First-principles data

Sn2SSe, sheet, uniaxial strain of +2.4% parallel to the shortest primitive vector
functional: SCAN
remark: doubtful
ionization energy: 4.52 eV

Ag3CuI4 [R-3m]
functional: DFT (LDA)
average volume per atom: 25.2 Å³ per atom

monoclinic BaBiO3 [No. 12], +1.2% (010) biaxial strain
functional: MACE-MPA-0 (machine-learned potential)
E_strain: 2.992 meV/atom
mean in-plane normal stress in the tension-positive convention: 2.289 GPa

tantalum hafnium carbide Ta2HfC3 [No. 139], constrained to the Ta2NbC3 lattice
functional: AM05
computed VBM–CBM gap: 0.00 eV

Pd2CoNiTi2Si2 [Pm]
functional: DFT-PBEsol
average volume per atom: 13.3 Å³ per atom

cristobalite-like GeSe2 [No. 122]
functional: PET-OMAD-S (machine-learned potential)
remark: doubtful: it includes the strain energy of another functional's geometry
ΔE_f: -0.22 eV/atom
experiment: GeSe2 (phase not stated): formation enthalpy = -90 kJ/mol (298 K)

Ge3Si [P-3m1], +1.6% uniaxial strain along [0001]
functional: RPBE
average volume per atom: 23.9 Å³ per atom

TiMoCoNi [F-43m]
functional: PET-OMat-S (machine-learned potential)
Hill-averaged shear modulus G_H: 64.44 GPa
Young's modulus (Voigt–Reuss–Hill average): 173.6 GPa
elastic tensor component C11: 245.1 GPa
elastic tensor component C12: 160.6 GPa
elastic tensor component C44: 85.51 GPa
VRH Poisson's ratio: 0.347

In2BP2As [No. 156]
functional: DFT-r2SCAN
density ρ: 4.783 g cm⁻³
average nearest-neighbour interatomic distance: 2.295 angstrom
lattice parameter along the a axis: 3.923 angstrom
unit-cell edge length c: 9.828 angstrom
mean distance between the boron site and the 4 closest atoms: 2.241 angstrom

lanthanum manganese aluminum oxide La2MnAlO6 [No. 123], at 10 gigapascals
functional: DFT-PBEsol
remark: doubtful
largest atomic spin magnetic moment: 2.995 Bohr magnetons

In4GaAl2P7 [R3m], -2% uniaxial strain along [0001]
functional: GFN1-xTB (tight binding)
average volume per atom: 24.0 Å³ per atom

FeCo3 intermetallic [No. 221]
functional: DFT-PBEsol
mean density of states in a window of roughly ±0.2 eV centred on E_F: 1.112 states/eV per atom
spin polarization near the Fermi level: -54.16 %
largest atomic spin magnetic moment: 2.484 Bohr magnetons
energy difference ΔE with respect to the Cmmm phase: -6.84 meV/atom

V2CSi [Pmmn], at 3 GPa
functional: DFT-r2SCAN
computed VBM–CBM gap: 0.00 eV

WTiAl10 intermetallic [No. 149], -3% uniaxial strain parallel to [0001]
functional: DFT-PBEsol
remark: doubtful
mean density of states in a window of roughly ±0.4 eV centred on E_F: 0.468 states/eV per atom

magnesium thallium aluminum chloride Mg2TlAlCl8 [No. 65], at 0.5 gigapascals
functional: DFT-PBEsol
average volume per atom: 23.8 Å³ per atom

B1 InN
functional: WC
remark: doubtful
mean density of states in a window of roughly ±0.2 eV centred on E_F: 0.009 states/eV per atom

rhombohedral WS2, at 4.5 gigapascals
functional: DFT (LDA)
computed E_g^dir: 1.962 eV
experiment: WS2 (3R, R3m) at ambient pressure: smallest direct gap = 2.06 eV (77 K, A exciton transition energy, exciton binding not added)

Ga2AlAs3 [P3m1]
functional: DFT (LDA)
remark: doubtful
static relative permittivity: 14.6

Ga2PbGeI2, sheet
functional: DFT-PBE
remark: doubtful
workfunction: 4.74 eV

cadmium telluride CdTe
functional: WC
Hill-averaged shear modulus G_H: 13.11 GPa
Young's modulus (Voigt–Reuss–Hill average): 35.86 GPa
elastic tensor component C44: 18.44 GPa
polycrystalline transverse sound velocity: 1.505 km/s
Debye temperature (elastic): 155.2 K
experiment: shear modulus = 14.2 GPa, Young's modulus = 35.9 GPa (ceramic, 298 K, hot pressed), C44 = 20.44 GPa (single crystal, 293 K, ultrasonic), transverse speed of sound = 1.7 km/s (zincblende, 300 K), Debye temperature = 162.7 K (single crystal, from elastic constants)

AuCuSnBi [P3m1]
functional: MACE-MPA-0 (machine-learned potential)
lowest Γ-point phonon frequency excluding acoustic modes (imaginary reported as negative): 64.67 cm^-1

tin rhenium selenide SnReSe4 [No. 164], at 1 gigapascals
functional: rev-vdW-DF2
mean density of states in a window of roughly ±0.2 eV centred on E_F: 0.461 states/eV per atom
spin polarization near the Fermi level: 51.70 %
largest atomic spin magnetic moment: 0.866 Bohr magnetons

Cd2Ti2P3Cl3 [No. 12]
functional: PBE+D3(BJ)
lattice parameter along the a axis: 17.28 angstrom
unit-cell edge length b: 3.602 angstrom
unit-cell edge length c: 6.581 angstrom
density ρ: 4.239 g cm⁻³
average nearest-neighbour interatomic distance: 2.486 angstrom
conventional unit cell angle β: 96.14 degrees

cesium calcium chloride Cs3Ca2Cl7 [No. 139]
functional: DFT-PBEsol
remark: doubtful
harmonic average of the effective mass of holes over crystal directions: 2.284 m_e